Calculated properties

formula & space group & case & functional & result \\
\hline
Mg2Cd2S3Te & R3m & (11-20) surface, 8.4 Å film & DFT-PBEsol & EA 4.00 eV \\
rhombohedral Li$_4$CuCl$_5$ & R3m, #160 & Hg substituting for Li (HgLi) (site 3 of 4), substituted fraction x = 1/16 & HSEsol & calculated width of the largest electronic gap close to E$_F$ 2.117 eV; calculated HOMO-LUMO energy gap ΔE$_{HL}$ 0.708 eV; total magnetization of the cell 0.996 μB; largest atomic spin magnetic moment 0.286 μB \\
tetragonal RhPd$_4$Ni$_4$ & I4/mmm, #139 & (110) surface, 16.8 Å thick film & DFT-PBEsol & DOS near E$_F$ (about ±0.2 eV) 1.443 states/eV per atom; DOS spin polarization near E$_F$ -58.29 %; largest atomic spin magnetic moment 0.949 μB \\
HfFe2Al & P4/mmm & - & BEEF-vdW & enthalpy of formation -0.32 eV atom⁻¹ \\
rhombohedral ordered Ba$_{0.5}$Sr$_{0.5}$Zn & R3m, #160 & neutral interstitial Zn (Zn$_{i}$), periodic cell with 28 atoms & DFT-r2SCAN & maximum displacement of a host atom from its unrelaxed position 0.454 angstrom \\
Ag$_2$SnSe$_3$ & - & (010)-oriented slab, approximately 13 Å thick, {110} in cubic notation, with sulfur replacing the outermost selenium & DFT-r2SCAN & calculated band gap 0.00 eV \\
trigonal Mo$_3$MnGa$_2$C$_2$ & P3m1, #156 & - & PET-OMat-S (machine-learned potential) & enthalpy of formation -0.16 eV atom⁻¹ \\
tetragonal Hf$_4$N$_5$ & I4/m, #87 & P substituting for N (PN) (4-fold site), substituted fraction x = 1/20 & DFT-r2SCAN & unit cell dimension a 7.252 angstrom; c 4.417 angstrom; avg. dopant–NN distance (4 neighbors) 2.437 angstrom; relative change in volume per atom 2.817 % \\